AsGa (biaxial ε∥ = -3%, (001) plane) was studied in MS2, where its total energy per atom referenced to zero strain equals 14.75 meV/atom and its average in-plane stress (tensile positive) equals -4.118 GPa.

Within PBE, SeZn (uniaxially strained by -2% along [111]) is found to have a total energy per atom referenced to zero strain of 2.451 meV/atom and an applied uniaxial stress (σ > 0 for tension) of -1.610 GPa.

Within PET-MAD-S 1.6 (machine-learned potential), Ge2SiC (P-4m2) (-1% uniaxial strain along [001]) is found to have a total energy per atom referenced to zero strain of 0.807 meV/atom and an applied uniaxial stress (σ > 0 for tension) of -1.558 GPa.

O3-NaO2Rh (R-3m, No. 166) (biaxial ε∥ = +1%, (0001) plane) was studied in PET-MAD-S 1.6 (machine-learned potential), where its total energy per atom referenced to zero strain equals 1.708 meV/atom and its average in-plane stress (tensile positive) equals 2.538 GPa.